First-principles data

InGa2AlO6 (Cm), +3% uniaxial strain along [010] by DFT-LDA (remark: doubtful: it includes the strain energy of another functional's geometry) → energy relative to the unstrained cell 9.711 meV/atom
Nb8C3N5 (Pmmm), +1.5% biaxial strain in the (001) plane by GGA-PBE → density of states within about 0.4 eV of the Fermi level 0.432 states/eV per atom, mean in-plane stress, positive in tension 6.837 GPa